Crystal  Functional  Remark  net charge of the adsorbed species by Bader analysis [e]  Work function change upon adsorption at one adsorbate per 1.12 nm² [eV]  Highest harmonic vibrational frequency of the adsorbate [cm-1]
MoO(C<sub>2</sub>H<sub>5</sub>)Cl<sub>3</sub>* on Mo(110)  rev-vdW-DF2  some starts fell apart, so it may be short-lived  -1.93  -0.34  3008